Simulation summary

monoclinic Lu$_{2}$Te$_{4}$O$_{11}$ (C2/c)
functional: HSE06
assured electron density-of-states effective mass (HSE06): 6.00 m_0
HSE06 minimum same-k energy spacing from the lowest conduction band to the next near the conduction band minimum (up to 5 eV): 0.02 eV

Bi2Ti4O11 (C2/m)
functional: HSE06
assured electron density-of-states effective mass (HSE06): 1.02 m_0
HSE06 minimum same-k energy spacing from the lowest conduction band to the next near the conduction band minimum (up to 5 eV): 0.15 eV